{"compound": "Ni5AgCu4Bi2", "space_group": "Cm", "system": "on the lattice of Ni5AgCu4Sn2", "method": "r2SCAN meta-GGA", "mean distance to the closest neighbouring atom [angstrom]": 2.506, "mean distance d_avg of the 14 nearest atoms from the Bi site [angstrom]": 2.750}
{"compound": "Ca2CrO4", "space_group": "#139", "system": "+4.5% shear strain between [110] and [001]", "method": "r2SCAN meta-GGA", "mean distance to the closest neighbouring atom [angstrom]": 2.002, "minimum first-shell distance around Cr [angstrom]": 1.846, "maximum first-shell bond length around chromium [angstrom]": 1.969}
{"compound": "C8H32B6CrO2", "space_group": "#14", "system": "at 1.5 GPa", "method": "r2SCAN+rVV10", "remark": "not the ground state", "mean distance to the closest neighbouring atom [angstrom]": 1.178, "maximum first-shell bond length around chromium [angstrom]": 1.983}
{"compound": "FePt6Hg", "space_group": "#123", "system": "on the lattice of FePt6Zn", "method": "DFT (PBEsol)", "mean distance to the closest neighbouring atom [angstrom]": 2.673, "mean distance d_avg of the 12 nearest atoms from the Hg site [angstrom]": 2.785}
{"compound": "K2Pt4SeS5", "space_group": "#8", "system": "on the lattice of Rb2Pt4SeS5", "method": "HSE06 hybrid DFT", "mean distance to the closest neighbouring atom [angstrom]": 2.531, "mean distance d_avg of the 6 nearest atoms from the K site [angstrom]": 3.512}
{"compound": "NaFeH3", "space_group": "#194", "system": "spins up-up-down-down", "method": "DFT (PBEsol)", "mean distance to the closest neighbouring atom [angstrom]": 1.854}
{"compound": "TiN2", "space_group": "#58", "system": "on the lattice of RuN2", "method": "r2SCAN meta-GGA", "mean distance to the closest neighbouring atom [angstrom]": 1.603, "mean distance d_avg of the 6 nearest atoms from the Ti site [angstrom]": 2.068}
{"compound": "SrCd4Ge3", "space_group": "#123", "method": "r2SCAN meta-GGA", "remark": "doubtful", "mean distance to the closest neighbouring atom [angstrom]": 2.808, "unit cell dimension c [angstrom]": 8.783, "mean distance d_avg of the 4 nearest atoms from the Cd site [angstrom]": 2.808}
{"compound": "CoIrNi2Cu2", "space_group": "#12", "system": "on the lattice of CoIrPt2Cu2", "method": "DFT (PBEsol)", "mean distance to the closest neighbouring atom [angstrom]": 2.565, "mean distance d_avg of the 12 nearest atoms from the Ni site [angstrom]": 2.656}
{"compound": "Ti2NbTe4", "space_group": "#12", "system": "+2.25% biaxial strain in the (001) plane, other dimensions held", "method": "DFT (PBEsol)", "mean distance to the closest neighbouring atom [angstrom]": 2.758, "minimum first-shell distance around Nb [angstrom]": 2.769, "maximum first-shell bond length around niobium [angstrom]": 3.203}
{"compound": "InBN2", "space_group": "P3m1", "system": "on the lattice of GaBN2", "method": "DFT (PBEsol)", "mean distance to the closest neighbouring atom [angstrom]": 1.611, "mean distance d_avg of the 4 nearest atoms from the In site [angstrom]": 1.952}
{"compound": "epsilon1-Cu3Ge", "system": "+2% biaxial strain in the (001) plane, other dimensions held", "method": "r2SCAN meta-GGA", "mean distance to the closest neighbouring atom [angstrom]": 2.590, "minimum first-shell distance around Cu [angstrom]": 2.580, "maximum first-shell bond length around copper [angstrom]": 2.688}
{"compound": "Pb3Zn2Sn3S8", "space_group": "#8", "system": "on the lattice of Pb3Cd2Sn3S8", "method": "DFT (PBEsol)", "mean distance to the closest neighbouring atom [angstrom]": 2.584, "mean distance d_avg of the 6 nearest atoms from the Zn site [angstrom]": 2.786}
{"compound": "hexagonal diamond Si", "space_group": "P63/mmc", "system": "+0.75% shear strain between [0001] and [1-100]", "method": "HSE06 hybrid DFT", "mean distance to the closest neighbouring atom [angstrom]": 2.349, "minimum first-shell distance around Si [angstrom]": 2.348, "maximum first-shell bond length around silicon [angstrom]": 2.369}
{"compound": "La2NiCd4Ge2", "space_group": "#139", "system": "on the lattice of La2NiAl4Ge2", "method": "r2SCAN meta-GGA", "mean distance to the closest neighbouring atom [angstrom]": 2.693, "mean distance d_avg of the 11 nearest atoms from the Cd site [angstrom]": 2.908}
{"compound": "Cd5OTe4", "space_group": "#119", "system": "-3.6% uniaxial strain along [001], other dimensions held", "method": "r2SCAN meta-GGA", "mean distance to the closest neighbouring atom [angstrom]": 2.644, "minimum first-shell distance around Cd [angstrom]": 2.309, "maximum first-shell bond length around cadmium [angstrom]": 2.789}